Calculated properties

compound  space group  system  functional  WF [eV]  lab value
Th5Tc3  P63/mcm  (10-12) slab  DFT (PBEsol)  3.34  -
Ti4MnRu3  P4/mmm  (214) slab  r2SCAN meta-GGA  3.73  -
face-centered cubic Pd  -  (211) slab  r2SCAN meta-GGA  4.96  Pd (Fm-3m): work function 5 eV (polycrystal, preferred literature value)
L21 Ni2ZrIn  -  (331) slab, no spin  r2SCAN meta-GGA  3.76  -
CsCl-type LaTl  Pm-3m  (321) surface  r2SCAN meta-GGA  3.04  -
SmNiZn2  Cmcm  (170) slab, no spin  r2SCAN meta-GGA  3.26  -
Ti5Sn3  P63/mcm  (10-11) slab  DFT-LDA  4.24  -
HfTa2Si6  C222  (021) slab  r2SCAN meta-GGA  4.65  -